Calculated properties

Formula & Space group & Case & Method & Remark & Result \\
\hline
α-gallium nitride & - & Li_Ga-Zn_Ga pair, charge -1, spin 1, about Cs symmetry, nucleus: N with 3 Ga at 1.95 Å and 1 Li at 2.28 Å, with the most spin & r²SCAN on HSE06 geometries & - & ¹⁴N quadrupole coupling constant e²qQ/h 3.41 MHz; spin density integrated over the atom's Voronoi cell 0.670 electrons \\
cubic boron arsenide & F-43m & As_B-As_B pair, charge 0, atom: As with 2 B at 1.97 Å and 4 As at 2.39 to 2.79 Å, bonded to the defect's own As & r²SCAN ΔSCF & such values missed their lab check; one k-point can split like atoms by about 0.3 eV; less sure, as charge may have moved towards the hole & ΔBE(As 3d) vs. defect-free bulk -1.49 eV; final-state relaxation contribution to the As 3d BE shift from the perfect-lattice value -0.65 eV \\
gaseous AlMe(NMe3) & - & name: methyl(trimethylamine)aluminium & binary-encounter-Bethe (BEB) theory on G0W0 levels//ωB97X-D3(BJ) & not checked against measurements & electron energy E_max at peak ionization cross section 64 eV \\
gaseous Ni(acac)I & - & acac: acetylacetonate & ωB97X-D3(BJ) & - & dipole moment μ 6.05 D \\